HSE06+BSE gives BaInO6SrV (F-43m) an exciton binding energy (lowest direct state) of 0.959 eV and a lowest bright exciton energy of 2.826 eV.

HSE06+BSE predicts that γ-tellurium dioxide (P212121) has an exciton binding energy (lowest direct state) of 0.482 eV, a lowest bright exciton energy of 4.047 eV, a threshold energy for strong absorption (10 per micrometer) of 3.869 eV, a reflectivity at 589 nm of 16.23 % and a real refractive index (589 nm) of 2.349. Experimentally, TeO2 (phase not stated) has a refractive index of 2.26 (at 633 nm, circularly polarised light).